Computed values

Crystal & Symmetry & Case & Functional & Remark & Result \\
\hline
Y3Cu7Zn2 & C2/m & Zr substituting for Y (16-fold site), 1 in 9 & r2SCAN+SOC & - & electronic DOS in a window of about ±0.4 eV centered on the Fermi energy 0.561 states/eV per atom \\
triclinic bismuth niobate & - & point defect Be$_\text{Bi}$ (6-fold site), 1 of 4 replaced & DFT (PBEsol) & - & substitution energy E$_{sub}$ -0.30 eV \\
ZnO & F-43m & Co substituting for Zn, 1 in 16 & SCAN+rVV10 & - & total spin moment per cell 3 Bohr magnetons; maximum spin magnetic moment on a single atom 2.608 Bohr magnetons \\
Ti2Pt2Se5Te3 & P3m1 & neutral Se vacancy (site 4 of 5), 36-atom cell, from the pure elements & r2SCAN+D3(BJ) & doubtful: it includes the strain energy of another functional's geometry & defect formation energy 1.85 eV \\
orthorhombic LaFeSi$_2$ (001) & Cmcm, #63 & 10.0 Å thick layer & rVV10 & - & total magnetic moment per atom 0.21 μB per atom \\
cubic Po$_2$S$_3$O & Pn-3m, #224 & - & DFT (PBEsol) & - & electronic DOS in a window of about ±0.4 eV centered on the Fermi energy 0.308 states/eV per atom; highest phonon frequency at q = 0 for the cell used in the calculation 302.6 cm^-1 \\
rhombohedral CoPt$_2$Al$_4$ & R-3m, #166 & - & LDA (VWN) & doubtful: the average over energy may be far from the value at the Fermi level itself, and can even change the other way & electronic DOS in a window of about ±0.2 eV centered on the Fermi energy 0.192 states/eV per atom \\
monoclinic Ag$_2$Te$_2$Se (100) & C2/m, #12 & 10.4 Å thick layer & DFT (r2SCAN) & - & workfunction 5.18 eV \\
monoclinic TiAuZnAl & P2/m, #10 & - & DFT (r2SCAN) & - & θ$_D$^el 359.7 K \\
monoclinic Zr$_6$TiVN$_2$ & Cm, #8 & - & PET-OMat-S (machine-learned potential) & - & ΔE$_f$ -0.64 eV per atom \\
PdAl2 & Fm-3m & Pb substituting for Al, 1 in 32 & r2SCAN+rVV10+SOC & doubtful: it includes the strain energy of another functional's geometry & substitution energy E$_{sub}$ 1.19 eV \\
monoclinic YAgSnPbS$_4$ & P2/m, #10 & - & MACE-MPA-0 (machine-learned potential) & - & volume per atom 23.9 Å^3/atom \\